Calculated properties

Q: What does DFT-PBE give for the ZrTi₂FeNi₂(010) surface [P2₁/m, #11] (4.1 Å slab) (remark: doubtful)?
A: The vacuum work function is 3.67 eV.